Simulation summary

r2SCAN+rVV10 gives GaNaSe4Zn2 (R-3m) a density of 5.11 g/cm³, an energy above competing phases of 76 meV/atom and a cohesive energy of 3.13 eV/atom.
HSE06 predicts that α-B has a computed band gap of 2.10 eV. Experimentally, B (β (rhombohedral), R-3m) has a band gap of 1.6 eV.
r2SCAN predicts that SrSiTeO6 (P312) has a magnetic moment of 0.00 μB per atom.
r2SCAN predicts that B2Os5W (P-6m2) has a bulk modulus of 385 GPa.
r2SCAN gives CoFe2Mn (F-43m) a largest atomic moment of 3.30 μB, a magnetisation of 2.55 T, a size of the spin polarisation at Fermi level of 74 % and a lead of parallel spins over the best other order of 92 meV per magnetic atom.
G0W0@r2SCAN gives BF4Li (Cmcm) a least direct gap by G0W0 from r2SCAN of 14.70 eV and an excess of the least direct gap over the band gap by G0W0 from r2SCAN of 0.08 eV.
r2SCAN predicts that elpasolite CuF6K2Na has a formation energy of -2.60 eV per atom.
r2SCAN gives H6NaTaW (F-43m) a density of 9.02 g/cm³, an energy above competing phases of 173 meV/atom and a cohesive energy of 3.44 eV/atom.
r2SCAN predicts that BCuTi (Pnma) has a bulk modulus of 205 GPa.
r2SCAN+rVV10 predicts that S3Y2 (Pnma) has a magnetic moment of 0.00 μB per atom.
HSE06 gives F6RbTa (Fm-3m) a computed least direct gap of 8.86 eV and a density of 2.96 g/cm³.
r2SCAN gives Y4ScNi2Bi (I4/mcm) a density of 6.18 g/cm³, a cohesive energy of 4.50 eV/atom and a states at Fermi level of 0.87 per eV per atom.
r2SCAN predicts that ThCr2Si2-type As2BaCo2 has a shear modulus of 42 GPa and a Young's modulus of 106 GPa.
HSE06 predicts that Li2WO4 (Fd-3m) has a computed band gap of 6.39 eV. In experiments on Li2WO4 (R-3), the optical gap is 4.1 eV (direct allowed Tauc fit, UV-Vis Kubelka-Munk Tauc plot).
r2SCAN gives S8TlV5 (Cm) a largest atomic moment of 1.67 μB, a magnetisation of 0.09 T and a lead of parallel spins over the best other order of -17 meV per magnetic atom.
r2SCAN predicts that MnO6RbTi2 (Immm) has a largest atomic moment of 3.14 μB, a magnetisation of 0.00 T and a lead of parallel spins over the best other order of -75 meV per magnetic atom.
PBEsol+DMFT at 600 K gives Mn2O4Si (I-42d) (double counting: following, kelvin: 600) a magnetic ions' share of the states at the poorer edge of the gap by DMFT, taken as 0 if there is no gap or a wide band sets it of 0.0 %.
r2SCAN predicts that As4Mg5Nd (P-3m1) has a formation energy of -0.93 eV per atom.
PBE predicts that MnO7W2 (R-3) has a density of 4.08 g/cm³, an energy above competing phases of 34 meV/atom and a cohesive energy of 6.27 eV/atom.
r2SCAN predicts that TiNb3O6 (R-3) has a magnetic moment of 0.00 μB per atom.
r2SCAN gives SrAu2Ga2 (P4/nmm) a shear modulus of 24 GPa and a Young's modulus of 65 GPa.
HSE06 predicts that AgI6ScTl2 (Fm-3m) has a computed least direct gap of 3.06 eV.
r2SCAN+rVV10 gives AlLiSe2 (Pna21) a formation energy of -1.25 eV per atom.
RPBE against the same mixture predicts that Ca2Na13P3U2 (R-3m) (compare: mixture) has an energy in RPBE above the mixture of its competing phases of 39 meV per atom.